crystal  symmetry  system  method  result
tetragonal AgFe2GaTe4  #121  T = 300 K  r²SCAN+rVV10  phononic part of the thermal conductivity for heat flow along the crystallographic a axis 3.9 W/m-K; b-axis lattice thermal conductivity 3.9 W/m-K; lattice thermal conductivity κ_l in the c direction 3.5 W/m-K
trigonal WMoSe3S  #156  T = 600 K  r²SCAN+rVV10  phononic part of the thermal conductivity 22 W/m-K; lattice thermal conductivity without isotope scattering 24 W/m-K; lattice thermal conductivity at a grain size of 100 nm 12 W/m-K; lattice heat diffusivity 11 mm²/s; volumetric heat capacity at constant volume 2.02 MJ/(m³ K); heat-capacity-weighted anharmonic phonon linewidth as a percentage of frequency 0.53
Rb2Li14Pb3O14  Immm  at 300 K  DFT-r2SCAN  phononic part of the thermal conductivity for heat flow along the crystallographic a axis 2.4 W/m-K; b-axis lattice thermal conductivity 2.5 W/m-K; lattice thermal conductivity κ_l in the c direction 2.1 W/m-K
monoclinic BiRuS  #14  T = 300 K  DFT-r2SCAN  phononic part of the thermal conductivity 16 W/m-K; lattice thermal conductivity without isotope scattering 16 W/m-K; lattice thermal conductivity at a grain size of 100 nm 5.2 W/m-K; lattice heat diffusivity 8.1 mm²/s; volumetric heat capacity at constant volume 1.92 MJ/(m³ K); heat-capacity-weighted anharmonic phonon linewidth as a percentage of frequency 0.62
NbFeRuAl  F-43m  at 600 K  DFT-r2SCAN  phononic part of the thermal conductivity 18 W/m-K; lattice thermal conductivity without isotope scattering 19 W/m-K; lattice thermal conductivity at a grain size of 100 nm 13 W/m-K; lattice heat diffusivity 6.3 mm²/s; volumetric heat capacity at constant volume 2.93 MJ/(m³ K); heat-capacity-weighted anharmonic phonon linewidth as a percentage of frequency 0.54
Zn3SeS2  Cc  at 600 K  DFT-r2SCAN  phononic part of the thermal conductivity for heat flow along the crystallographic a axis 8.2 W/m-K; b-axis lattice thermal conductivity 7.2 W/m-K; lattice thermal conductivity κ_l in the c direction 8.2 W/m-K
rhombohedral tricalcium silicate  #160  T = 600 K  DFT-r2SCAN  phononic part of the thermal conductivity 1.7 W/m-K; lattice thermal conductivity without isotope scattering 1.7 W/m-K; lattice thermal conductivity at a grain size of 100 nm 1.7 W/m-K; lattice heat diffusivity 0.62 mm²/s; volumetric heat capacity at constant volume 2.78 MJ/(m³ K); heat-capacity-weighted anharmonic phonon linewidth as a percentage of frequency 6.1
Mg2TiSiN4  Pmn21  at 300 K  DFT-r2SCAN  phononic part of the thermal conductivity 50 W/m-K; lattice thermal conductivity without isotope scattering 53 W/m-K; lattice thermal conductivity at a grain size of 100 nm 22 W/m-K; lattice heat diffusivity 21 mm²/s; volumetric heat capacity at constant volume 2.37 MJ/(m³ K); heat-capacity-weighted anharmonic phonon linewidth as a percentage of frequency 0.46
orthorhombic SrSc2S4  #62  T = 300 K  DFT-r2SCAN  phononic part of the thermal conductivity 3.8 W/m-K; lattice thermal conductivity without isotope scattering 3.8 W/m-K; lattice thermal conductivity at a grain size of 100 nm 2.8 W/m-K; lattice heat diffusivity 2.2 mm²/s; volumetric heat capacity at constant volume 1.74 MJ/(m³ K); heat-capacity-weighted anharmonic phonon linewidth as a percentage of frequency 1.4
rhombohedral TlTbSe2  #166  T = 600 K  r²SCAN+rVV10  phononic part of the thermal conductivity for heat flow along the crystallographic a axis 0.81 W/m-K; b-axis lattice thermal conductivity 0.81 W/m-K; lattice thermal conductivity κ_l in the c direction 0.62 W/m-K
orthorhombic Ba3NbP3O  #62  T = 600 K  r²SCAN+rVV10  phononic part of the thermal conductivity for heat flow along the crystallographic a axis 1.5 W/m-K; b-axis lattice thermal conductivity 1.4 W/m-K; lattice thermal conductivity κ_l in the c direction 0.92 W/m-K
MnTi(BO3)2  R-3  at 300 K  r²SCAN+U  phononic part of the thermal conductivity 9.4 W/m-K; lattice thermal conductivity without isotope scattering 9.5 W/m-K; lattice thermal conductivity at a grain size of 100 nm 6.6 W/m-K; lattice heat diffusivity 3.4 mm²/s; volumetric heat capacity at constant volume 2.72 MJ/(m³ K); heat-capacity-weighted anharmonic phonon linewidth as a percentage of frequency 1.3